Computed values

[vdW-DF3-opt2] In2Al2NP3 in Pmm2, substitutional As impurity at the P site (site 1 of 2), on 1 of 12 sublattice sites (remark: doubtful: it includes the strain energy of another functional's geometry): substitution energy E_sub = 0.3 eV